First-principles data

1. 2H-tungsten diselenide, chlorine–tantalum defect pair (Cl_Se–Ta_W), 2H polytype, at the measured lattice, charge 0: DFT (r2SCAN) Bader charge of W (mean over 2 atoms 2.6 Å from the defect's centre) 1.08 e, Bader charge of Se (one atom 2.6 Å from the defect's centre) -0.61 e, Bader charge of Se (mean over 2 atoms 2.7 Å from the defect's centre) -0.62 e, Bader charge of W (one atom 3.5 Å from the defect's centre) 1.05 e, Bader charge of Se (mean over 2 atoms 3.5 Å from the defect's centre, the lower in value of 2 sorts there) -0.61 e, Bader charge of Se (mean over 2 atoms 3.5 Å from the defect's centre, the higher in value of 2 sorts there) -0.54 e